Computed values

Formula & System & Functional & Remark & Al 2p3/2 core-level shift with respect to the substrate line [eV] \\
\hline
amorphous Al2O3 with 7.2 F per nm² & surface Al atom (bonded to F and 3 O; 1.6 Å below the adsorbate-free surface's top heavy atom) beside intact adsorbed AlMe2(OiPr), coverage 0.90 per nm² & PBEsol ΔSCF on r2SCAN+rVV10 geometries & its lab check passed, but had no case like this; one small patch, and a learned potential made the glass; the surface is metastable, as it has a lower form; a bond of the surface opens & -0.11 \\
AlN(10-10), with one F on each top Al and one H on each top N & surface Al atom (bonded to 3 N, and to Cl of the adsorbate; 1.5 Å below the adsorbate-free surface's top heavy atom) beside reacted SiH2Cl2 (split into ClFH2Si (with F from the slab, with no bond to the surface) and Cl (on Al)), coverage 1.08 per nm² & HSE06 ΔSCF on r2SCAN+rVV10 geometries & its lab check passed, but had no case like this; other products may be lower & 0.36 \\